We ran GGA-PBEsol on N₂ScTi (P4/mmm) and found that its DOS near E_F (about ±0.4 eV) is 0.283 states/eV per atom.
We ran GGA-PBEsol on the (110) face of B1 BaO (film thickness 5.9 Å) and found that its surface energy is 1.04 J m⁻².
When a freestanding sheet of SeTeW (P6₃mc) (1-layer) is calculated with GGA-PBE (remark: doubtful), the conduction band minimum below the vacuum level is 3.97 eV.
We ran RPBE on the (10-10) surface of HfTa2O6 (P-3m1) (9.4 Å film) (remark: doubtful: it includes the strain energy of another functional's geometry) and found that its surface energy is 0.47 J m⁻².
We ran GGA-PBE on the (112̄0) face of LaNaOSe (R3m) (film thickness 16.0 Å) and found that its VBM depth below vacuum is 3.95 eV.
When Pb₂Se₃Sn (P3̄m1) is calculated with GGA-PBEsol, the calculated E_LUMO − E_HOMO is 0.053 eV.
We ran GGA-PBEsol on CSi5 (I-4m2) and found that its atomic volume is 16.4 Å3/atom.
We ran PET-MAD-S 1.6 (machine-learned potential) on a neutral Si vacancy (site 12 of 13) in Ge3Si13 (Cm) (32-atom cell, Ge-rich) and found that its formation energy E_f is 3.53 eV.
We ran HSE06@PBE on the (010) face of Al₃As₄In (Cm) (film thickness 10.2 Å) and found that its VBM depth below vacuum is 5.61 eV.
We ran PET-OMat-S (machine-learned potential) on Pt₃Rh (Pm3̄m) and found that its alloy formation energy referenced to the Fm3̄m phases of platinum and rhodium is -14.68 meV/atom.
We ran GGA-PBE on MgO₄Zn₃ (Pmm2) and found that its a-axis lattice constant is 3.276 angstrom, its unit cell dimension b is 6.535 angstrom and its lattice parameter c is 4.606 angstrom.
We ran GGA-PBEsol on the (110) surface of MgCdS2 (P4/mmm) (13.3 Å film) and found that its conduction band minimum below the vacuum level is 4.70 eV.
We ran r²SCAN on a neutral V_Te center (next to 2 Cd and 2 Mg) in CdHgMgTe₃ (Imm2) (30-atom supercell) and found that its average outward displacement of the defect's nearest neighbors is -0.142 angstrom and its greatest distance moved by any host atom is 0.904 angstrom.
We ran GGA-PBE on the (11-20) surface of NiAg (P-6m2) (8.2 Å film) and found that its E_vac − E_F is 4.22 eV.
We ran GGA-PBEsol on As₂In₅P₂Sb (I4̄m2) and found that its a-axis lattice constant is 4.311 angstrom, its lattice parameter c is 30.40 angstrom, its ρ_calc is 5.334 g/cc, its mean nearest-neighbour distance is 2.615 angstrom and its minimum distance between any two atoms is 2.579 angstrom.
We ran GGA-PBE on Pb substituting for Al (site 2 of 3) in Mg5Al3 (Amm2) (1 in 24) and found that its energy of substitution is 0.14 eV.